Calculated properties

| Formula | Space group | Method | Result | expt. |
|---|---|---|---|---|
| LiInSi2Se6 | Fdd2 | HSE06 hybrid DFT | computed direct gap E_g^dir 2.78 eV | - |
| Cu3MoO6 | P1 | a learned potential, which relaxed it where DFT didn't | volume from machine-learning force field relaxation without DFT refinement 12.57 Å³/atom; formation energy from geometry optimization with a machine learning interatomic potential alone -1.113 eV atom⁻¹; energy relative to competing phases after MLIP-only relaxation 151 meV/atom | - |
| MnPtTe2S | P-3m1 | r²SCAN+rVV10 | calculated density 7.60 g/cc; ΔE vs. competing phases 38 meV/atom; cohesive energy 4.19 eV atom⁻¹; density of states at the Fermi level 0.23 per eV per atom | - |
| Na4LiSbO5 | C2/m | r2SCAN meta-GGA | calculated density 3.74 g/cc; ΔE vs. competing phases 22 meV/atom; cohesive energy 3.82 eV atom⁻¹ | - |
| Rb3NbS4 | I-43m | r²SCAN+rVV10 | E_form -1.42 eV atom⁻¹ | - |
| L21 Rh2MnAl | - | DFT (PBE) | calculated density 8.67 g/cc; ΔE vs. competing phases -2 meV/atom; cohesive energy 5.36 eV atom⁻¹; density of states at the Fermi level 0.54 per eV per atom | - |
| Cs2AgCrCl6 double perovskite | Fm-3m | r²SCAN+U+rVV10 | average volume per atom 26.1 Å³/atom | - |
| Ta5NiGa2 | I4/mcm | r2SCAN meta-GGA | calculated density 14.21 g/cc; ΔE vs. competing phases 41 meV/atom; cohesive energy 6.55 eV atom⁻¹; density of states at the Fermi level 0.68 per eV per atom | - |
| Ni2CoGaSe4 | Cm | r2SCAN meta-GGA | calculated density 5.57 g/cc; cohesive energy 3.76 eV atom⁻¹ | - |
| Ge4P3H7 | P1 | HSE06 hybrid DFT | computed direct gap E_g^dir 0.92 eV | - |
| Ba2SrHf2O7 | I4/mmm | r²SCANh | average volume per atom 15.4 Å³/atom | - |
| CoIn2CrO6 | P21/c | r²SCAN+U | largest site-resolved magnetic moment 2.43 μB; saturation magnetization 0.34 T; min(E_non-FM) − E_FM 15 meV per magnetic atom | - |
| CoO2 (cobalt(IV) oxide) | Pnnm | r²SCAN+rVV10 | calculated density 6.02 g/cc; cohesive energy 4.75 eV atom⁻¹; density of states at the Fermi level 0.131 per eV per atom | - |
| Sb6O13 | Cm | HSE06 hybrid DFT | computed bandgap energy 2.92 eV | - |
| MnPdAu | I4mm | r2SCAN meta-GGA | calculated density 12.60 g/cc; cohesive energy 3.96 eV atom⁻¹; density of states at the Fermi level 0.257 per eV per atom | - |
| Bi2InSe4Cl | C2/m | r²SCAN+rVV10 | calculated density 7.02 g/cc; cohesive energy 3.15 eV atom⁻¹ | - |
| BaLu2ZnO5 | Immm | r²SCANh | net magnetization 0.00 Bohr magnetons per atom | - |
| KPF6 (potassium hexafluorophosphate) | P4/nmm | r²SCAN+rVV10 | E_form -3.02 eV atom⁻¹ | KPF6 (phase not stated): formation enthalpy -2337 kJ/mol |
| TiTaO4 | Cmmm | r2SCAN meta-GGA | largest site-resolved magnetic moment 0.48 μB; saturation magnetization 0.15 T; modulus of the electron spin polarization P(E_F) 73 %; min(E_non-FM) − E_FM 22 meV per magnetic atom | - |
| LiCaRhSn | F-43m | DFT (PBEsol) | average volume per atom 18.2 Å³/atom | - |
| AuCN (gold monocyanide) | P6mm | r²SCANh | E_form 0.36 eV atom⁻¹ | - |
| Ag4PbHgO4 | C2 | HSE06 hybrid DFT | computed bandgap energy 1.57 eV | - |
| TaVI6 | P-31m | r²SCAN+rVV10 | average volume per atom 35.7 Å³/atom | - |
| Ra2TiTcO6 | Amm2 | r2SCAN meta-GGA | largest site-resolved magnetic moment 1.54 μB; saturation magnetization 0.00 T; min(E_non-FM) − E_FM -367 meV per magnetic atom | - |